DFT results

We ran DFT (r2SCAN) on Zr8C5 (R-3m) (remark: −1.22 eV on another face) and found that its adsorption energy E_ads of H at the r2SCAN level is -1.52 eV.
We ran r2SCAN+rVV10 on tetragonal O₄Pb₃ and found that its computed E_g (direct) is 1.60 eV.